Computed values

r²SCAN+rVV10 predicts that a short-circuited VN(111)/HfO2(001)/VN(111) capacitor with a polar Pca2_1 film and N-terminated electrodes (8 cation layers thick, rock-salt VN strained to match the film, abrupt interfaces, single domain, polarization referenced to cubic fluorite, layers numbered from the interface the polarization points away from) (remark: not checked against measurements; an electrode reconstructed) has a density of states at the Fermi level in cation plane 1 of 0.012 per eV per cation, a density of states at the Fermi level in cation plane 2 of 0.00045 per eV per cation, a density of states at the Fermi level in cation plane 3 of 3.9e-05 per eV per cation, a density of states at the Fermi level in cation plane 4 of 3.7e-06 per eV per cation, a density of states at the Fermi level in cation plane 5 of 1.3e-05 per eV per cation and a density of states at the Fermi level in cation plane 6 of 0.00013 per eV per cation. HSE gives substitutional Pt on the Ga site (Pt_{Ga}) in gallium nitride (GaN) (charge 0, spin 3/2, about C3v symmetry, nucleus: Ga with 4 N at 1.93 to 1.95 Å, 3.21 Å from the atom with the most spin, mean of 6 alike) (remark: the isotropic part lacks core polarization) a principal ⁶⁹Ga hyperfine value (smallest in size) of -3.68 MHz, a principal ⁶⁹Ga hyperfine value (middle in size) of -4.53 MHz and a principal ⁶⁹Ga hyperfine value (largest in size) of -6.12 MHz. HSE predicts that a defect pair of substitutional Al on the Hf site and the H interstitial (Al_{Hf}–H_{i}) in monoclinic hafnium oxide in No. 14 (M_tot = 1 μ_B at q = -1, M_tot = 0 μ_B at q = -2, metastable state at q = -2) (remark: one charge is never the lowest (negative U); one charge would lose its carrier to a band; depends on the cell's size) has a transition level above valence band (-1/-2) of 5.79 eV and a transition level below conduction band (-1/-2) of -0.07 eV. LAK on r²SCAN geometries predicts that an O atom (neighbours In at 2.12 Å (which has 6 O), In at 2.12 Å (4 O), In at 2.14 Å (4 O), In at 2.23 Å (6 O); 2.61 Å from the defect) at an O vacancy (charge +1; the missing O was bonded to 4 In; nearest metals In at 2.0 Å, In at 2.3 Å, In at 2.4 Å, In at 2.6 Å and In at 3.7 Å) in a-InGaZnO (In:Ga:Zn = 5:1:3) (remark: not checked against measurements; a learned potential made the glass; it may ionize in a larger cell; this form is never the stable one in HSE06) has an isotropic ¹⁷O hyperfine coupling of -69.9 MHz, a principal ¹⁷O hyperfine value (smallest in size) of -58.0 MHz, a principal ¹⁷O hyperfine value (middle in size) of -58.3 MHz and a principal ¹⁷O hyperfine value (largest in size) of -93.3 MHz. optB88-vdW//PBE0-D3(BJ) predicts that the gas-phase reaction Mo2O2F8 → 2 MoOF4 (remark: not checked against measurements) has a dissociation enthalpy at 298 K of 45.3 kJ/mol. rev-vdW-DF2 predicts that an ordered monolayer of the carboxylic acid C13H23F3O2 (R-COOH → RCOO* + H*, R = 12,12,12-trifluorododecyl, H* on a surface anion) on unmodified Cu2O (111) surface (remark: not checked against measurements; a non-stoichiometric surface may be more stable; a small difference, which magnifies errors; at one density or more, protons moved, so the layer isn't quite the equation's product; at one density or more, includes a rearrangement of the surface) has a reaction energy per added molecule (on going from 2.15 to 3.23 per nm², negative if favourable) of -2.9 eV. optB88-vdW gives TiI4 on clean C54-TiSi2(001) (adsorbed without dissociation, 0.64/nm²) (remark: partly dissociated, with a bond stretched by over 18%; the thin slab distorts; the surface is metastable, as it has a lower form) a shortest bond from adsorbate Ti to surface Si of 2.50 Å. HSE gives a vacancy of Si next to interstitial H in α-quartz SiO2 in P3221 (charge +1, spin 1, about C1 symmetry, nucleus: H with 1 O at 0.96 Å, part of the defect, 2.85 Å from the atom with the most spin) a principal ¹H hyperfine value (smallest in size) of -3.67 MHz, a principal ¹H hyperfine value (middle in size) of -4.27 MHz and a principal ¹H hyperfine value (largest in size) of 7.55 MHz. r²SCAN+rVV10//rev-vdW-DF2 predicts that RhF4 on Si-terminated RhSi(011) (MnP prototype, axes b < a < c) (remark: the same calculation in rev-vdW-DF2 missed its lab check on binding energies) has a harmonic free energy of adsorption at 10 Pa (200 °C) of -4.95 eV, a harmonic free energy of adsorption at 10 Pa (300 °C) of -4.67 eV and a harmonic free energy of adsorption at 10 Pa (400 °C) of -4.40 eV. r²SCAN gives substitutional Se on the O site (Se_{O}) in α-alumina (spin-polarized, total moment 1 μB at charge state +1 and 0 μB at charge state 0) (remark: one charge is never the lowest (negative U); such energies were too low in their lab check) a vertical emission energy if radiative (electron capture at charge +1) of 4.34 eV, a vertical photoionization energy (electron release from charge 0) of 6.55 eV, a vertical emission energy if radiative (hole capture at charge 0) of 0.60 eV and a vertical photoionization energy (hole release from charge +1) of 2.82 eV. r²SCAN+rVV10//rev-vdW-DF2 gives *CH3C(CH2)CH3 → *CH3C(CH)CH3 + *H over Ir(111) (remark: the same calculation in rev-vdW-DF2 missed its lab check) an activation barrier from the adsorbed reactant of 0.18 eV and an energy of the transition state relative to the gas-phase reactant of -1.38 eV. rev-vdW-DF2//r²SCAN+rVV10 predicts that the reaction Sb (adatom) + P (top layer) → Sb (top layer) + P (adatom) (an adatom's exchange into the top layer) on clean InP(110) (1.47 nm² cell) (remark: not checked against measurements) has a reaction energy of 0.70 eV. scalar-relativistic MP2 predicts that an isolated neutral B–Sb atom pair (pair energy minus the sum of the isolated-atom energies, lowest state found) (remark: not checked against measurements) has an interaction energy (1.5 Å apart) of 2.686 eV, an interaction energy (1.6 Å apart) of 0.411 eV, an interaction energy (1.8 Å apart) of -1.729 eV and an interaction energy (2 Å apart) of -2.070 eV. r²SCAN gives the P interstitial (P_{i}) in AlIr in No. 221 (P incorporated from PH3 with loss of H2, at its preferred site coordinated to 2 Al and 4 Ir) (remark: not checked against measurements; the real crystal is probably full of vacancies, unlike this ideal one; the small cell strains the interstitial, raising its energy) a solution energy (without zero-point energy) of 6.99 eV and a solution energy (with zero-point energy) of 6.84 eV. HSE06-D3(BJ)//r²SCAN+rVV10 with a CCSD(T) cluster correction predicts that the etch step (*N)3Si(NH2) + HF(g) → (*N)3SiF + NH3(g) (HF replacing NH2) on amorphous Si3N4 slab bearing 4.3 NH2 and 4.3 NH per square nanometer of surface (at the Si atom initially coordinated to four N atoms at 1.72, 1.75, 1.77 and 1.77 Å, breaking the 1.72 Å bond, 1.16 nm² supercell) (remark: not checked against measurements; one patch of a glass that a learned potential made; one site of one small amorphous model; the surface is metastable, as it has a lower form) has an adsorption energy before reaction (negative if bound) of -0.83 eV. ωB97M(2)//PBE0-D3(BJ) gives the gas-phase reaction Sn(dmamp)2 → Sn(dmamp) + dmamp (dmamp: 1-dimethylamino-2-methyl-2-propoxo) (remark: not checked against measurements) a bond dissociation enthalpy at 298 K of 403.0 kJ/mol.